Computed values

Calculations on rhombohedral Mg2Cr3VO8 [R-3m] (temperature: 600) with Boltzmann equation in r2SCAN+U (remark: without scattering by spins) yield a mean lattice thermal conductivity in r2SCAN+U at 600 K of 16.7 W/(m K), a lattice thermal conductivity in its worst direction at 600 K by the Boltzmann equation in r2SCAN+U of 15.38 W/(m K) and a ratio of the best direction's lattice thermal conductivity to the worst's at 600 K by the Boltzmann equation in r2SCAN+U of 1.13.
With Boltzmann equation in r2SCAN+U, we obtain for orthorhombic BeAlCrO4 [Pnma] (temperature: 600) (remark: without scattering by spins) a mean lattice thermal conductivity in r2SCAN+U at 600 K of 17.6 W/(m K), a lattice thermal conductivity in its worst direction at 600 K by the Boltzmann equation in r2SCAN+U of 14.26 W/(m K) and a ratio of the best direction's lattice thermal conductivity to the worst's at 600 K by the Boltzmann equation in r2SCAN+U of 1.36.